First-principles data

Compound; Space group; Case; Theory; Result
Ba2TiSnO6; Fm-3m, #225; -; PET-MAD-S 1.6+D3(BJ) (machine-learned potential); "lowest optical phonon at the zone centre (negative if imaginary) 133.3 cm⁻¹; mean lattice thermal conductivity at 300 K 9.124 W/(m K); mean lattice thermal conductivity at 300 K with a single isotope of each element 9.214 W/(m K)"
BaSrCd2Zn2; P-3m1; -; HSE06 hybrid DFT; lowest optical phonon at the zone centre (negative if imaginary) 53.91 cm⁻¹
Nb2BC; Amm2, #38; -; HSE06 hybrid DFT; lowest optical phonon at the zone centre (negative if imaginary) 138.0 cm⁻¹
NaLi3Sr2S4; Cm, #8; -; r2SCAN meta-GGA; "lowest optical phonon at the zone centre (negative if imaginary) 94.94 cm⁻¹; mean electronic relative permittivity 3.866; long-wavelength refractive index (mean over directions) 1.966"
HfIn2Zn; I-4m2, #119; -; HISS; lowest optical phonon at the zone centre (negative if imaginary) 54.99 cm⁻¹
Au7Si; Fm-3m; -; MACE-MPA-0 (machine-learned potential); lowest optical phonon at the zone centre (negative if imaginary) -87.53 cm⁻¹
BePbS2; Pmc21, #26; -; r2SCAN meta-GGA; lowest optical phonon at the zone centre (negative if imaginary) 40.23 cm⁻¹
chromium monocarbide (CrC); Cmcm, #63; in the CrB lattice; PET-OMat-S (machine-learned potential); lowest optical phonon at the zone centre (negative if imaginary) 141.3 cm⁻¹